First-principles data

Calculations on a-SiO$_{2}$-ZrO$_{2}$ (molar ratio 89:11) with r2SCAN+rVV10 (remark: a learned potential made the glass; the cells have voids) yield a vibrational specific heat (harmonic, T = 500 K) of 0.883 J/(g K) and a vibrational specific heat (harmonic, T = 600 K) of 0.940 J/(g K).
With r2SCAN+rVV10, we obtain for a-Ge$_{24}$Te$_{40}$Se$_{36}$ (at.%) (remark: a learned potential made the glass) a mean Z*_Ge of 2.41 e, a mean Z*_Se of -1.40 e and a mean Z*_Te of -0.18 e.
With HSE, we obtain for Al$_{\mathrm{La}}$ in a-O$_{63.64}$La$_{18.18}$Si$_{18.18}$ (averaged over sites) (remark: this method missed its lab check; a learned potential made the glass; only 3 of 6 sites gave a value) an ε$_{vert}$(-1→0) − E$_{VBM}$ of 2.60 eV and an energy separation from the vertical -1 → 0 level up to the conduction band edge of 3.32 eV.
With r2SCAN+rVV10, we obtain for amorphous In76Zn18Hf6 oxide (remark: a learned potential made the glass) an electronic dielectric constant ε$_{el}$ of 4.51 and a static permittivity ε$_{s}$ of 16.5.
Calculations on amorphous Hf56Sc25Si11Al8 oxide with r2SCAN+rVV10 (remark: a learned potential made the glass) yield a density of 7.000 g/cc, an elastic modulus (E) of 126.389 GPa, an average cation coordination of 5.838, a mean bond length of 2.050 Å and a per-atom formation energy of -3.604 eV/atom.
With r²SCAN, we obtain for amorphous Cu67Co22P11 (remark: a learned potential made the glass; the alloy has partly unmixed; some cells are partly ordered) a vibrational specific heat (harmonic, T = 500 K) of 0.412 J/(g K) and a vibrational specific heat (harmonic, T = 600 K) of 0.415 J/(g K).
With r²SCAN, we obtain for Zr$_{66}$Ta$_{34}$ metallic glass (at.%) (remark: a learned potential made the glass; some cells are partly ordered; this method failed its lab check) a combined electronic and vibrational thermal conductivity at 100 K of 2.21 W/mK, a combined electronic and vibrational thermal conductivity at 150 K of 3.15 W/mK, a combined electronic and vibrational thermal conductivity at 200 K of 4.06 W/mK, a combined electronic and vibrational thermal conductivity at 250 K of 4.97 W/mK, a combined electronic and vibrational thermal conductivity at 400 K of 7.68 W/mK and a combined electronic and vibrational thermal conductivity at 500 K of 9.50 W/mK.
Calculations on Ru$_{\mathrm{In}}$ in a-O$_{60}$In$_{40}$ (averaged over sites) with HSE (remark: this method missed its lab check; a learned potential made the glass; often inside a band) yield an ε$_{vert}$(+2→+3) − E$_{VBM}$ of -0.45 eV, an energy separation from the vertical +2 → +3 level up to the conduction band edge of 2.55 eV, an ε$_{vert}$(+2→+1) − E$_{VBM}$ of 2.46 eV and an energy separation from the vertical +2 → +1 level up to the conduction band edge of -0.34 eV.
Calculations on electrons trapped by the film itself in a-O$_{45.45}$Si$_{36.36}$N$_{18.18}$ with HSE (remark: this method failed its lab check in oxides; a learned potential made the glass; HSE06 spreads holes too much in silica) yield a σ of ε(0/-1) − E$_{VBM}$ over sites of 0.86 eV, a σ of ε(-1/-2) − E$_{VBM}$ over sites of 0.75 eV and a σ of ε(0/-2) − E$_{VBM}$ over sites of 0.62 eV.
With r²SCAN, we obtain for amorphous Ta56Pb44 oxide (remark: a learned potential made the glass) an ε(0) of 23.063.
With r2SCAN with HSE06's shift, we obtain for amorphous Si66Al27P7 oxide (remark: a learned potential made the glass) a computed optical band gap (Tauc) of 6.770 eV and a n(633 nm) of 1.493.
With r2SCAN+D3, we obtain for amorphous Si16Ga10Se59.9S14.1 (remark: a learned potential made the glass) a ΔE$_{form}$ of -0.339 eV/atom.
Calculations on a-HfO$_{2}$–SiO$_{2}$–La$_{2}$O$_{3}$ (58.4 mol% HfO$_{2}$, 29.2 mol% SiO$_{2}$, 12.4 mol% La$_{2}$O$_{3}$) with r2SCAN+rVV10 (remark: a learned potential made the glass) yield an electronic dielectric constant ε$_{el}$ of 3.79 and a static permittivity ε$_{s}$ of 17.7.
Calculations on a-As$_{43}$Sb$_{18}$Se$_{39}$ (at.%) with r2SCAN+rVV10 (remark: a learned potential made the glass) yield an electronic dielectric constant ε$_{el}$ of 11.8 and a static permittivity ε$_{s}$ of 19.6.
Calculations on amorphous Ge47Si13Sb9Te31 with r2SCAN+rVV10 (remark: a learned potential made the glass; this method failed its lab check; its conductivities tend to be low) yield an AF thermal conductivity at 600 K of 0.177 W/mK.
With r2SCAN+rVV10, we obtain for a-SnO$_{2}$–Al$_{2}$O$_{3}$ (84.4 mol% SnO$_{2}$, 15.6 mol% Al$_{2}$O$_{3}$) (remark: a learned potential made the glass) a density of 5.92 g/cc.